Simulation summary

clean α-Al<sub>2</sub>O<sub>3</sub>(0001), O atom (in C5HF6O2; bonded to C, and to Al of the surface; one of 2 alike) of reacted hexafluoroacetylacetone (enol) (split into C5HF6O2 (on Al) and H (on O)), coverage = 0.73/nm2
functional: PBEsol ΔSCF on r²SCAN+rVV10 geometries
remark: its lab check passed, but had no case like this; other products may be lower; less sure, as electrons probably drifted into a level that the hole pulls down
oxygen 1s ionisation energy referred to the adsorbate-free surface's vacuum level after calibration against a single measured line: 538.46 eV
ΔBE(O 1s) vs. the substrate peak: 3.00 eV